[r2SCAN meta-GGA] β-PtO2 [Pnnm], at 600 K: median group velocity of heat-carrying phonons along the direction of highest thermal conductivity = 2.9 km s⁻¹, median lifetime of heat-carrying phonons along the direction of highest thermal conductivity = 19 ps
[r2SCAN meta-GGA] LaCuMgSe3 [P21/m], at 300 K: single-grain lattice thermal conductivity κ_l (a axis, 100 nm grain) = 0.92 W/mK, b-axis lattice thermal conductivity of a single 100 nm grain = 2.0 W/mK, lattice contribution to the thermal conductivity along c within one grain of size 100 nm = 1.1 W/mK